Simulation summary

Cu3Au3Ta2Se8 (C222) by phonons at Γ and the response to a field (r2SCAN) → static permittivity, as AMSET was given it 7.5, polar phonon's effective energy 16 meV